4H-silicon carbide, tungsten interstitial, 4H polytype, charge +3, spin 1/2, about Cs symmetry, nucleus: Si with 3 C at 1.75 to 1.91 Å and 1 W at 2.25 Å, 2.25 Å from the atom with the most spin by HSE06 hybrid DFT → net spin on the atom (in its Voronoi cell) -0.005 electrons, net s spin on the atom (in its PAW sphere) -0.001 electrons, net p spin on the atom (in its PAW sphere) -0.005 electrons
bare Ru(0001) surface, reaction [C4H9S]* + Hf(MeCp)2Me(OMe) → Me* + [C4H9S]Hf(MeCp)2(OMe) (Hf(MeCp)2Me(OMe) = methoxo(methyl)bis(methylcyclopentadienyl)hafnium) at a full inhibitor layer of butanethiol (bound by BuSH → C4H9S* + ½ H2; 5.7 per nm²), 10 Pa gas pressure, 1.57 nm² cell by transition-state theory on r²SCAN+rVV10 (remark: not checked against measurements; an inhibitor lifts off the surface, over an unknown barrier; from a constrained structure, not a true saddle; with estimated vibrations) → log10 of the prefactor of the reaction from the adsorbed state in s⁻¹ (250 °C) 10.5, log10 of the rate constant of the reaction from the adsorbed state in s⁻¹ (250 °C) -53.7
a free-standing (101) film of 8 cation layers cut from polar orthorhombic (Pca21) HfO2, polar axis c, at -1.5% biaxial strain, bare, faces named by its polarization as cut by PBEsol on r²SCAN+rVV10 geometries (remark: not checked against measurements) → energy of the equally strained crystal that it was cut from relative to the bulk monoclinic (P21/c) phase without strain 79.7 meV per cation
supported Mo_6 cluster on bare α-MoO$_{3}$(010), most stable configuration found, no reaction with the surface by GGA-PBEsol (remark: the same calculation in r2SCAN+rVV10 missed its lab check; an atom lies within the surface; a larger cell may hold a lower, longer shape; a cluster reacted with the surface in this method; the flat form isn't level) → binding energy per atom against isolated adatoms (positive if bound) 0.24 eV, energy to detach one atom as an isolated adatom -0.26 eV, energy per atom relative to the bulk metal 1.03 eV, binding energy per atom against free atoms (positive if bound) 6.09 eV, energy to split into adsorbed clusters of 4 and 2 atoms -1.18 eV, energy to split into adsorbed clusters of 3 and 3 atoms -1.38 eV